1. NiPtFe₂ (No. 65), (010) in-plane biaxial strain of +3%: MACE-MPA-0 (machine-learned potential) atomic volume 13.2 Å³/atom
2. CoAg3 (Cmmm): SevenNet-0 (machine-learned potential) wavenumber of the lowest-lying optical phonon at the Brillouin zone centre (negative if imaginary) -46.24 cm⁻¹
3. Cd₄S₂SeTe (No. 156), ordered P3m1 structure with 30% unlike-atom pairs: r²SCAN+D3(BJ) (remark: doubtful: it includes the strain energy of another functional's geometry) E_f -0.69 eV/atom
4. ScTe2Sb3Se (R3m), -2% biaxial strain in the (10-10) plane: DFT-PBE atomic volume 28.9 Å³/atom